Simulation summary

dipotassium cyanamide(100) surface [#12], 8.1 Å slab
functional: r2SCAN+D3(BJ)
surface formation energy: 0.66 J m-2